Q: What does r2SCAN+rVV10 give for single-layer GaInSeTe$_2$ with the α-In$_2$Se$_3$ structure, layer sequence Te–Ga–Se–In–Te from the bottom (relaxed starting from the polar arrangement, bottom metal 4-fold, top metal 6-fold coordinated) (remark: not checked against measurements)?
A: The thickness measured from the bottom atomic plane to the top atomic plane is 6.71 Å, the z$_X$,mid − (z$_{M1}$ + z$_{M2}$)/2 is 0.344 Å, the out-of-plane 2D polarization (positive upward) is -10.12 pC/m and the ΔV (vacuum above minus vacuum below) is -1.143 V.